{"compound": "one Pd atom on free-standing monolayer 1T-HfS2 with one S vacancy in the upper face", "method": "HSE06+rVV10 on r²SCAN+rVV10 geometries", "remark": "not checked against measurements", "activation energy for passing through the sheet from above, starting from the landing site [eV]": 2.69, "ΔE‡ for upward passage through the sheet, relative to the landing site on the lower face [eV]": 1.08}
{"compound": "gas-phase reaction HF + Si(NH2)(OSiH3)3 → NH3 + SiF(OSiH3)3", "system": "second reactant: a molecular model of an amino group on oxide; surface modeled: silicon oxynitride", "method": "ωB97M-V//ωB97X-D3(BJ)", "remark": "not checked against measurements", "enthalpic barrier at 298 K from infinitely separated reactants along the singlet reaction path [kJ/mol]": 4.6}